TaMo2 (space group Fd-3m, #227); DFT (PBEsol); heat of formation 0.1 eV per atom
IrCo2 (space group Fd-3m); MACE-MPA-0 (machine-learned potential); polycrystalline longitudinal sound velocity 5.418 km/s; shear sound speed (polycrystalline) 2.846 km/s; Debye temperature from elastic constants 412.0 K